Computed values

monoclinic HfO2 (P21/c), Hf-site W next to O-site S, charge +1, spin 1/2, on the O site with 4 Hf at a mean 2.20 Å, about C1 symmetry, nucleus: Hf with 7 O at 2.05 to 2.24 Å, 3.42 Å from the atom with the most spin; HSE06 (remark: hardly checked against measurements for such a metal; the isotropic part lacks core polarization); principal ¹⁷⁷Hf hyperfine value (smallest in size) 22.4 MHz; principal ¹⁷⁷Hf hyperfine value (middle in size) 23.2 MHz; principal ¹⁷⁷Hf hyperfine value (largest in size) 25.6 MHz